At the LAK on r2SCAN geometries level, an In atom (bonded to 5 O; 2.99 Å from the defect) at interstitial H (charge +1; as a hydroxyl; nearest metals In at 2.6 Å, Ga at 2.6 Å, In at 3.0 Å, Ga at 3.0 Å and Zn at 3.5 Å) in amorphous InGaZnO4 of low density (5.53 g/cm³) (remark: such values missed their lab check, which had only other elements; a learned potential made the glass; includes a lasting rearrangement of the glass) shows a C_Q(¹¹⁵In) of -259 MHz.